First-principles data

hybrid DFT (HSE06) predicts that Cs2Zn3O4 [Ibam] has a computed least direct gap of 3.67 eV and a density of 5.59 g/cm³.